First-principles data

rev-vdW-DF2 gives the SiI₃-elimination step cyclo[C(CH₃)(SiI₃)CHCHCHCH]* → (MeCp)* + SiI₃* on an Si-terminated HfSi(210) slab (cell axes ordered b < c < a) (remark: this method missed its lab check; an adsorbate has partly split; it probably has a faster way to split; further bonds break past the saddle) an activation barrier from the adsorbed reactant of 0.53 eV.

HSE06 ΔSCF on r²SCAN+rVV10 geometries predicts that a surface O atom (bonded to 3 Hf, and to Ga of the adsorbate; 1.4 Å below the adsorbate-free surface's top heavy atom) beside the adsorbed product of the step O-H* + Ga(NMe2)3 → O-Ga(NMe2)2* + HNMe2 on hydroxylated monoclinic HfO2(-111), with 2.3 terminal OH and 2.3 bridging OH per nm² (coverage 0.76 per nm²) (remark: its lab check passed, but had no case like this; the product may have lower forms) has a core-level O 1s binding energy (from the vacuum level of the adsorbate-free surface, calibrated to one measured line) of 535.24 eV and a core-level O 1s binding-energy shift (relative to the substrate's own line) of 0.04 eV.

r²SCAN ΔSCF predicts that an O atom (of a hydroxyl; neighbours In at 2.11 Å (which has 5 O), In at 2.12 Å (6 O); H at 0.973 Å; 0.97 Å from the defect) at interstitial H (charge +1; as a hydroxyl; nearest metals In at 2.7 Å, In at 2.7 Å, In at 2.8 Å, Ga at 3.0 Å and Ga at 3.4 Å) in amorphous indium-gallium oxide (1:1 In:Ga) (remark: a learned potential made the glass; without the cell's charged background, about 0.2 eV higher per unit of positive charge) has a core-level O 1s binding-energy shift (relative to its element's mean in the defect-free film) of 1.15 eV.

r²SCAN+rVV10 on rev-vdW-DF2 geometries gives an ordered monolayer of the amine C6H7N (R-NH2 → RNH2*, R = phenyl) on bare Al(111) (3.63 molecules per nm², 1 per cell) (remark: this kind of calculation missed its lab check; such changes were mostly too negative; a thicker slab binds a little more weakly) a change in work function on coating of -1.92 eV.

harmonic transition-state theory on optB88-vdW//rev-vdW-DF2 gives HCOOH(a) → COOH(a) + H(a) on Ir(111) precovered with 1.9 hexafluoroacetylacetonato ligands/nm² (1.61 nm² cell, hfac: hexafluoroacetylacetonate) (remark: the same calculation in rev-vdW-DF2 missed its lab check on clean surfaces' barriers; any barrier to entering the layer is left out) a log10 of the reaction probability per collision from the gas (300 °C, if the layer doesn't block it) of -3.7.

transition-state theory with Eckart tunneling on CCSD(T)//ωB97X-D3(BJ) gives the gas-phase protolysis SiH3N(CH3)2 + H2O2 → SiH2(N(CH3)2)(OOH) + H2 (remark: the same calculation in ωB97M-V missed its lab check on rates) a log10 of the rate constant in cm³ molecule⁻¹ s⁻¹ (100 °C, high-pressure limit) of -33.4, a log10 of the rate constant in cm³ molecule⁻¹ s⁻¹ (200 °C, high-pressure limit) of -29.4, a log10 of the rate constant in cm³ molecule⁻¹ s⁻¹ (300 °C, high-pressure limit) of -26.8 and a log10 of the rate constant in cm³ molecule⁻¹ s⁻¹ (400 °C, high-pressure limit) of -24.9.

RPBE//rev-vdW-DF2 predicts that the reaction H2* → 2 H* on Mo(321) precovered with 2.4 (Cp) per nm² (1.67 nm² cell) (remark: the layer has a lower arrangement that the search missed; the clean surface's cell may differ in width) has an energy of the transition state less that on the clean surface, both relative to the gas of 0.20 eV.

RPBE on rescaled r²SCAN geometries predicts that a free-standing 0.99 nm thick (110) film of CuAl₂ (space group #140) (9 atomic planes, both surfaces truncated at the Al plane 1.35 Å above the next Al plane, ordered array of 4.9 Cl adatoms per nm² on the upper surface, current in the [001] direction at 300 K) (remark: not checked against measurements) has a ballistic conductance per width (Fermi level shifted by -0.2 eV) of 7.09 G₀/nm, a ballistic conductance per width (Fermi level shifted by -0.1 eV) of 7.51 G₀/nm, a ballistic conductance per width (Fermi level shifted by +0.1 eV) of 5.82 G₀/nm and a ballistic conductance per width (Fermi level shifted by +0.2 eV) of 5.82 G₀/nm.

transition-state theory on rev-vdW-DF2//r²SCAN+rVV10 gives the etch step *Ga + *OH + HBr(g) → *Ga-Br + H2O(g) (HBr turning OH into H2O) on GaN(0001), with OH on three in four of the top Ga atoms and H2O on the rest (1.05 nm² cell) (remark: not checked against measurements; a higher saddle may lie on the way; other bonds change too; the polar slab has an unscreened field; the products lie above the transition state; the saddle covers only a later part of the step; the saddle may be that of another motion; the surface is metastable, as it has a lower form) a log10 of the rate of crossing the barrier in s⁻¹ (from the gas at 1 Torr, per free site, 600 °C) of 3.4, a log10 of the rate constant of crossing the barrier in s⁻¹ (from the start of the path, 25 °C) of 7.2, a log10 of the rate constant of crossing the barrier in s⁻¹ (from the start of the path, 250 °C) of 9.3 and a log10 of the rate constant of crossing the barrier in s⁻¹ (from the start of the path, 600 °C) of 10.5.

optB86b-vdW on r²SCAN geometries predicts that Os diffusion by exchange with a vacancy in IrSi (space group #62) (Ir sublattice, paired with V_Ir, lattice parameters b < a < c, rich limits at the elemental references or the onset of spontaneous vacancy formation, other compounds not considered) (remark: the same calculation in r2SCAN missed its lab check; an upper bound; diffusion in real samples may be far faster) has an activation energy of diffusion with equilibrium vacancies (Ir-rich) of 4.41 eV and an activation energy of diffusion with equilibrium vacancies (Si-rich) of 3.11 eV.

optB88-vdW on rev-vdW-DF2 geometries predicts that an ordered monolayer of the thiol C4H10S (R-SH → RS* + ½ H2, R = butyl) on bare Pd(111) (5.09 molecules per nm², 1 per cell) (remark: not checked against measurements; r2SCAN+rVV10's magnetism here may be an artefact; noisy by about 0.05 eV) has a work function of the uncoated surface of 5.59 eV.

PBE0-D3(BJ)/SMD//B3LYP-D4 gives the aqueous-phase oxidation of SiHF-Si at its Si-Si bond (edge site, H-passivated Si10 cluster, (100) model) by H₂O₂ with NH₃ (stepwise oxidation by 1 molar preassociated etchant with 3 added explicit waters) (remark: this method missed its lab check; the change with temperature is unreliable) a log10 of the Eyring rate per bond in s⁻¹ (80 °C, 1 mol/L of preassociated etchant) of 6.8.

r2SCAN meta-GGA predicts that a Zn atom (bonded to 3 O; to 4 O without the defect; 1.85 Å from the defect) at an O vacancy with one H 2.7 Å away (charge -1; as H on metal; the missing O was bonded to 2 In and 2 Zn; the metals nearest to the vacant site are In at 1.7 Å, Zn at 1.9 Å, In at 2.0 Å, Zn at 2.7 Å and Ga at 3.6 Å) in amorphous InGaZnO_x (In/Ga/Zn molar ratio 5/1/6) (remark: such values missed their lab check; a learned potential made the glass; it may ionize in a larger cell; metals trap two of the electrons, and in HSE06 such forms are almost never as stable as charge +1) has a quadrupole coupling C_Q of ⁶⁷Zn of -19.7 MHz and a field-gradient asymmetry η of 0.89.

HSE06 on r²SCAN geometries predicts that an O atom (bonded to 4 In; 3.27 Å from the defect) at an O vacancy (charge +2; the missing O was bonded to 3 In and 1 Zn; nearest metals In at 2.0 Å, Zn at 2.2 Å, In at 2.4 Å, In at 2.5 Å and In at 3.5 Å) in amorphous indium-zinc oxide (1:1 In:Zn) (remark: such values missed their lab check; a learned potential made the glass) has a quadrupole coupling C_Q of ¹⁷O of -2.71 MHz.

PBE0-D3(BJ)/SMD//B3LYP-D4 predicts that the SiH₂(SiH₃)-SiH₃ + HO₂⁻ reaction in water (Si–Si bond oxidation, silicon cluster model) (1 mol L⁻¹ etchant, stepwise oxidation mechanism, no extra explicit waters) (remark: this method missed its lab check; with so few waters the separated reactants lie too high, so the etchant seems too reactive) has a Gibbs energy of the reactant complex relative to the separated reactants (25 °C) of 23.4 kJ/mol, a Gibbs energy of the first intermediate relative to the separated reactants (with the bond whole, 25 °C) of -10.5 kJ/mol, a Gibbs energy of the second transition state relative to the separated reactants (Si-O forms and Si-O breaks, 25 °C) of 23.0 kJ/mol, a Gibbs energy of the second intermediate relative to the separated reactants (adduct, 25 °C) of -8.0 kJ/mol, a Gibbs energy of the third transition state relative to the separated reactants (Si-O forms, Si-Si breaks and O-O breaks, 25 °C) of 10.4 kJ/mol and a Gibbs energy of the product complex relative to the separated reactants (25 °C) of -491.3 kJ/mol.

HSE06 on r²SCAN geometries gives an In atom (neighbours O at 2.09, 2.14, 2.18, 2.23 and 2.24 Å; nearest metal Zn at 2.96 Å; 5.12 Å from the defect) at an O vacancy with one H 3.5 Å away (charge 0; as H on metal; the missing O was bonded to 1 Ga and 3 Zn; the metals nearest to the vacant site are Zn at 1.6 Å, Zn at 2.0 Å, Zn at 2.0 Å, Zn at 2.2 Å and Zn at 3.2 Å) in amorphous InGaZnO_x (In/Ga/Zn molar ratio 2/1/3) (remark: a learned potential made the glass; this form is never the stable one in HSE06) a net s spin on the atom (in its PAW sphere) of 0.003 electrons, a net p spin on the atom (in its PAW sphere) of 0.001 electrons and a net d spin on the atom (in its PAW sphere) of 0.000 electrons.

PBE0-D3(BJ)//ωB97X-D3(BJ) gives the product complex of the gas-phase abstraction Pt(acac)2 + O → Pt(CH3C(O)CHC(CH2)O)(acac) + OH (triplet; acac: acetylacetonate) (remark: not checked against measurements) an enthalpy at 298 K relative to the separated reactants of -128.7 kJ/mol.

DFT (PBEsol) predicts that Si (space group #194) (hexagonal-diamond structure, in tension along [10-10], other stresses relaxed) has a true tensile stress (at 1% tensile strain) of 1.64 GPa, a true tensile stress (at 2.5% tensile strain) of 4.05 GPa, a true tensile stress (at 5% tensile strain) of 7.83 GPa, a true tensile stress (at 7.5% tensile strain) of 11.2 GPa, a true tensile stress (at 10% tensile strain) of 14.1 GPa and a true tensile stress (at 12.5% tensile strain) of 16.3 GPa.

ωB97M-V/SMD//B3LYP-D4 predicts that aqueous SiF3-SbH2 (before any attack on the bond shown by the dash) has a Si-Sb Wiberg bond order (bond to the leaving group) of 0.98, an intrinsic atomic orbital charge on the central Si of 1.63 e, an intrinsic atomic orbital charge on the leaving Sb of 0.29 e, a HOMO energy of -9.623 eV and a LUMO energy (may be a diffuse state) of 0.764 eV.

rev-vdW-DF2 on r²SCAN+rVV10 geometries gives the reaction Si-O + HCl → Si-Cl + H-O of one molecule with one Si-O bond in amorphous SiOCN with 11% H (modelled as Si40O40N18C10H14) (mean over 3 typical bonds) (remark: barely checked against measurements; the glass is a bond-switching model; probably about 0.2 eV too low, to judge by coupled cluster on molecules; many such bonds gave no path; at some sites the attacked bond doesn't fully break; at some sites a higher saddle may lie on the way) a transition-state energy (relative to the free gas and the empty glass) of 1.77 eV and an activation barrier (from the molecule's lowest state beside the bond) of 1.86 eV.

RPBE//rev-vdW-DF2 gives the reaction Rh(C2H4)2(acac)(g) + 16 H2O(g) → Rh(s) + 9 CO2(g) + 47/2 H2(g) (acac: acetylacetonate) (remark: this method missed its lab check, putting depositions too far uphill) an electronic reaction energy of 6.90 eV, a reaction free energy with each gas at 1 bar (200 °C) of -5.33 eV, a reaction free energy with each gas at 1 bar (300 °C) of -7.01 eV and a reaction free energy with each gas at 1 bar (400 °C) of -8.74 eV.

HSE06 hybrid DFT predicts that P on Si's site next to interstitial O in beta-Si3N4 (space group P63/m) (net spin 0 μB at charge +1 and 1 μB at charge 0, in a metastable form at charge +1) (remark: it has rearranged away from the named sites; the pair isn't bound at some charges; from an extrapolated curve; such values missed their lab check) has a relaxation energy (charge +1, from the geometry of charge 0) of 1.82 eV.

HSE06 hybrid DFT gives the Si–vacancy pair (V_Ge–Si_Ge) in diamond-cubic Ge (total magnetization (μB): 0 for q = 0, 1 for q = -1, metastable minimum for q = -1) (remark: the spin is unsure; the pair isn't bound at some charges; depends on the cell's size; such barriers missed their lab check, and real ones can be far lower) a Marcus capture barrier (electron capture at charge 0) of 1.56 eV and a Marcus capture barrier (hole capture at charge -1) of 0.17 eV.

harmonic transition-state theory on RPBE//rev-vdW-DF2 predicts that the reaction H2* → 2 H* on Al/Ni-terminated NiAl(110) precovered with 8.5 CH3 per nm² (0.94 nm² cell) (remark: DFT didn't follow the whole path) has a log10 of the forward rate constant in s⁻¹ (200 °C) of -2.4, a log10 of the forward rate constant in s⁻¹ (300 °C) of -0.3, a log10 of the forward rate constant in s⁻¹ (400 °C) of 1.3, a log10 of the backward rate constant in s⁻¹ (300 °C, per site at unit coverages) of 2.2 and a log10 of the reaction probability per collision from the gas (300 °C, if the layer doesn't block it) of -12.5.